According to transition-state theory on HSE06-D3(BJ)//r²SCAN+rVV10, tetrakis(ethylmethylamido)hafnium adsorbed on a full inhibitor layer of trimethoxy(propyl)silane (bound by Si(nPr)(OMe)3 + H* → SiC5H13O2* + CH4O; 2.8 per nm²), less one molecule per cell, on amorphous SiO2 with 4.1 OH per nm² (1.45 nm² cell) (remark: not checked against measurements; crowded by its periodic images; one patch of a glass that a learned potential made; the slab has a lower form; with estimated vibrations) has an activation energy of non-dissociative desorption at 250 °C (Arrhenius) of 1.04 eV, a base-10 logarithm of the rate constant for desorption of the intact molecule in s⁻¹ at 150 °C of 8.0, a base-10 logarithm of the rate constant for desorption of the intact molecule in s⁻¹ at 250 °C of 10.4 and a base-10 logarithm of the rate constant for desorption of the intact molecule in s⁻¹ at 350 °C of 12.0.